## trigonal Pt-In compound Pt2In3 (P-3m1), copper at the indium position (Cu_In) (6-fold site), 1/18 substitution
HSE06 results
DOS near E_F (about ±0.4 eV): 0.206 states/eV per atom

## cubic Nb-Pt-Ag compound Nb6PtAg (Pm-3), gold at the silver position (Au_Ag), 1/4 substitution
r²SCAN results
substitution energy: -1.2 eV

## (11-20) rhombohedral B4PAsSb2 surface (R3m), 7.0 Å thin film
HSE06 results
calculated band gap E_g: 1.1 eV

## stibnite antimony sulfide (Pnma), arsenic at the antimony position (As_Sb) (3-fold site), 1/16 substitution
r2SCAN+D3(BJ) results
lattice constant a: 11.46 Å
b lattice parameter: 3.823 Å
lattice constant c: 11.17 Å
mean dopant-site bond length (CN = 3): 2.310 Å
ΔV/V (per-atom volumes): -0.566 %

## tetragonal Ti5Se4 (titanium selenide) (I4/m), ruthenium at the titanium position (Ru_Ti) (7-fold site), 1/15 substitution
rev-vdW-DF2 results
DOS near E_F (about ±0.4 eV): 0.727 states/eV per atom

## monoclinic Hg3S2Se (Cc)
Stillinger-Weber (force field) results
remark: without LO-TO splitting
highest phonon wavenumber at q = 0 (without LO–TO splitting): 344 1/cm

## cubic Ca2RuH6 (calcium ruthenium hydride) (Fm-3m), (111)-oriented surface, 12.3 Å thin film
LDA results
remark: doubtful: it includes the strain energy of another functional's geometry
surface energy γ: 0.7 J m⁻²

## PtTe5 (P2/m)
SevenNet-l3i5 (machine-learned potential) results
minimum optical phonon frequency ω_min at the Γ point (imaginary modes negative): 10.28 1/cm